First-principles data

Calculations on MoLa₃O₆ in R3̄ with AM05 (remark: not the ground state) yield a theoretical widest DOS gap near the Fermi level E_F of 0.495 eV and a theoretical energy separation between the highest filled and lowest empty states of 0.495 eV.
With SCAN0, we obtain for PdSr₂TeO₆ in C2/m a theoretical widest DOS gap near the Fermi level E_F of 4.465 eV and a theoretical energy separation between the highest filled and lowest empty states of 4.465 eV.